Simulation summary

a-SiO2 surface at a coverage of 4.1 OH/nm², band of the O-H stretch of weakly hydrogen-bonded OH bonded to Si (one mode per cell) at the reacting site after the step O-H* + O-Si(nPr)Cl2* → (O)2Si(nPr)Cl* + HCl (earlier: Si(nPr)Cl3 binds at O-H and loses Cl as HCl), 1.5 nm² cell by rev-vdW-DF2 (remark: one small patch, and a learned potential made the glass; the product may have lower forms) -> avg. bond length (stretching bonds) 0.974 Å
reaction ScCp2Cl* → Sc(cyclo[CCHCHCHCH])CpCl* + H* on Al/Sc-terminated Al3Sc(111) precovered with 2.5 (Cp) per nm², 2.03 nm² cell by optB88-vdW//rev-vdW-DF2 (remark: the same calculation in rev-vdW-DF2 missed its lab check on clean surfaces' barriers; the surface itself rearranges) -> ΔE_TS relative to the clean surface (gas-phase reference for both) 0.81 eV
decomposition of SiI2OC(CH3)(CHC(CH3)(O))* into SiIOC(CH3)(CHC(CH3)(O))* and I* on the Sc/Si termination of ScSi(010) (c < a < b axis convention) by r2SCAN+rVV10//rev-vdW-DF2 (remark: the same calculation in rev-vdW-DF2 missed its lab check; further bonds break past the saddle) -> activation barrier relative to the adsorbed reactant 0.18 eV
amorphous mixed oxide of indium, gallium and zinc in the atomic proportions 1:3:6, O atom (bonded to 2 In and 2 Zn at 2.03 to 2.12 Å), defect-free, quenched sample 6 by LAK on r2SCAN geometries (remark: such values missed their lab check; a learned potential made the glass) -> ¹⁷O NMR quadrupolar coupling parameter C_Q 2.54 MHz
the reaction CH3OH* → CH3* + OH* on Rh(211) precovered with 1.7 acac per nm², 1.78 nm² cell, acac: acetylacetonate by RPBE//rev-vdW-DF2 (remark: not checked against measurements) -> reaction energy with each species adsorbed separately -0.50 eV
amorphous In-Zn oxide (In:Zn = 2:1), In atom (with a share of the trapped electrons; neighbours O at 2.08, 2.26, 2.26, 2.35 and 2.49 Å; nearest metal In at 3.02 Å; 2.81 Å from the defect) at interstitial H (charge -1; as a hydroxyl; nearest metals In at 2.6 Å, In at 2.8 Å, In at 2.8 Å, In at 2.8 Å and In at 3.2 Å) by r2SCAN meta-GGA (remark: such values missed their lab check, which had only other elements; a learned potential made the glass; it may ionize in a larger cell; metals trap two of the electrons, and in HSE06 such forms are almost never as stable as charge +1; includes a lasting rearrangement of the glass) -> nuclear quadrupole interaction constant C_Q(¹¹⁵In) -300 MHz, quadrupolar asymmetry 0.10
gas-phase dissociative ionization e⁻ + Si(GeH3)(NMe2)3 → Si(GeH3)(NMe2)2⁺ + NMe2 + 2 e⁻ by B2GP-PLYP-D3(BJ)//ωB97X-D3(BJ) (remark: not checked against measurements) -> thermochemical threshold at 0 K 9.21 eV
near-interface Si dangling bond (three Si–C back bonds) in polar-face 4H-SiC/SiO2 after S addition, 0.8 Å into the 4H-SiC from interface 1, the Si face, (0001), of 4H-SiC against SiO2 by HSE06 hybrid DFT (remark: one site in one model; the passivant also bonds to other atoms) -> net spin magnetic moment in charge state -1 0.00 Bohr magnetons, d_min of the S atom (bond to Si, q = -1) 2.179 Å, Q(S) from IAO analysis, charge state -1 -0.35 e